crystal	symmetry	system	theory	remark	directional harmonic mean hole mass ⟨1/m$_h$*⟩⁻¹ [m_0]	measured
SiO2	P6222	+3% biaxial strain in the (0001) plane, other dimensions held	optB88-vdW	doubtful	2.622	-
hexagonal diamond Si	P63/mmc	-	SCC-DFTB (tight binding)	-	0.209	Si (Fd-3m): hole mass = 0.56 m_e (averaged value)
Tl2TeO3	C2/m	-	GGA-PBE	doubtful	1.247	-
La1 O6 Sc2 Y1	Pm	external pressure of 3 GPa	SCAN	doubtful	2.295	-
Ga1 In3 S1 Se3	P3m1	-	r2SCAN+D3(BJ)	-	0.251	-
rutile ZnF2	P42/mnm	+2.4% biaxial strain in the (001) plane	LDA	doubtful	1.653	-
Bi1 O4 Sb1	Cmmm	-	r2SCAN+SOC	-	0.696	-
La1 Na1 O6 Sn2	P4/mmm	-	r²SCAN	doubtful	2.163	-